Simulation summary

| Crystal | Symmetry | System | Functional | Result |
|---|---|---|---|---|
| BrGaTe | #58 | - | r²SCAN+rVV10 | formation energy -0.67 eV/atom |
| Cd$_{2}$Se$_{3}$Zn | #44 | - | DFT-r2SCAN | V/N 26.6 Å³ per atom |
| Mo2As3P | Cm | - | DFT-r2SCAN | formation energy -0.33 eV/atom |
| Sb(N3)3 | P-1 | Sn on Sb's site | the study of a defect (r²SCAN+rVV10, against HSE06's band edges) | dopant formation energy at mid-gap -2.53 eV |